Simulation summary

PET-OMat-S (machine-learned potential) gives Ta3Nb2CN4 in P3m1 a minimum optical phonon frequency ω_min at the Γ point (imaginary modes negative) of 79.45 1/cm.

PBEsol gives TiCo6Pt5 in Cmmm a minimum optical phonon frequency ω_min at the Γ point (imaginary modes negative) of 88.79 1/cm.

PBEsol gives SrLi2Y3S6 in C2/m a minimum optical phonon frequency ω_min at the Γ point (imaginary modes negative) of 106.0 1/cm.

LDA gives AgInTe2 in P3m1 a minimum optical phonon frequency ω_min at the Γ point (imaginary modes negative) of 23.29 1/cm.

PBEsol predicts that Mg4Mo2N in I4/mmm has a minimum optical phonon frequency ω_min at the Γ point (imaginary modes negative) of -141.3 1/cm.

HISS gives Ag3P in Pm-3m a minimum optical phonon frequency ω_min at the Γ point (imaginary modes negative) of -37.19 1/cm.

PET-OMat-S+D3(BJ) (machine-learned potential) gives NaCaLuH6 in P-6 a minimum optical phonon frequency ω_min at the Γ point (imaginary modes negative) of 49.38 1/cm.

r2SCAN+D3(BJ) gives CTe2 in Pbcn (under an applied pressure of 1.5 GPa) a minimum optical phonon frequency ω_min at the Γ point (imaginary modes negative) of 14.89 1/cm.

r2SCAN+D3(BJ) gives C10H6O6 in C2/c (under an applied pressure of 4.5 GPa) a minimum optical phonon frequency ω_min at the Γ point (imaginary modes negative) of 81.14 1/cm.

PET-OMAD-S (machine-learned potential) predicts that LuInSe2 in R3m has a minimum optical phonon frequency ω_min at the Γ point (imaginary modes negative) of 49.36 1/cm.

PET-OMat-S (machine-learned potential) predicts that ordered In0.625Ga0.125Al0.25Sb in Cm (remark: doubtful: it relaxed to a cell whose proportions differ from the given one's by over 8%) has a minimum optical phonon frequency ω_min at the Γ point (imaginary modes negative) of 30.08 1/cm.

PET-OMat-S (machine-learned potential) gives LuIn2BiTe4 in P2/m a minimum optical phonon frequency ω_min at the Γ point (imaginary modes negative) of 27.67 1/cm.

LDA gives Rb2ZnCl2Br2 in I4/mmm a minimum optical phonon frequency ω_min at the Γ point (imaginary modes negative) of 54.03 1/cm.

SOGGA gives V4Mo3Ru2 in P-3m1 a minimum optical phonon frequency ω_min at the Γ point (imaginary modes negative) of 147.0 1/cm.

PBEsol gives Ta2CoIrSi2 in P-4m2 a minimum optical phonon frequency ω_min at the Γ point (imaginary modes negative) of 82.93 1/cm.

PET-MAD-S 1.6 (machine-learned potential) predicts that TaSi5C6 in P-4m2 has a minimum optical phonon frequency ω_min at the Γ point (imaginary modes negative) of 119.5 1/cm.